Calculated properties

| crystal | system | method | local magnetic moment in the atomic spheres of the Mg at 5.68 fs [Bohr magnetons] | local magnetic moment in the atomic spheres of the Mg at 11.53 fs [Bohr magnetons] | local magnetic moment in the atomic spheres of the Mg at 16.58 fs [Bohr magnetons] | local magnetic moment in the atomic spheres of the Mg at 22.86 fs [Bohr magnetons] | local magnetic moment in the atomic spheres of the Mg at 29.65 fs [Bohr magnetons] | local magnetic moment in the atomic spheres of the Mg at 36.03 fs [Bohr magnetons] |
|---|---|---|---|---|---|---|---|---|
| initially bare MgO(100), then modified (O replaced by 2 Cl: 5.7 per nm²) | recoil ejection of Mg from the surface, kick along the outward normal to the Mg atom, which has 6 Mg-Cl bonds to the surface and lies 1.42 Å below the highest atom, 1.41 nm² cell at 0 K, one trajectory after a recoil of 11.52 eV | r2SCAN molecular dynamics | 0.00 | 0.00 | 0.00 | 0.00 | 0.00 | 0.00 |